{"compound": "Ta4C3", "space_group": "No. 160", "method": "isotropic Eliashberg theory in r2SCAN", "isotropic Migdal–Eliashberg critical temperature [K]": 0.0}
{"compound": "La4P3Se", "space_group": "Cmmm", "method": "isotropic Eliashberg theory in r2SCAN", "isotropic Migdal–Eliashberg critical temperature [K]": 0.0}
{"compound": "YAu2Si2", "space_group": "I4/mmm", "method": "isotropic Eliashberg theory in PBEsol", "isotropic Migdal–Eliashberg critical temperature [K]": 0.0}
{"compound": "Hf2TcAl", "space_group": "No. 225", "method": "isotropic Eliashberg theory in r2SCAN", "isotropic Migdal–Eliashberg critical temperature [K]": 0.0}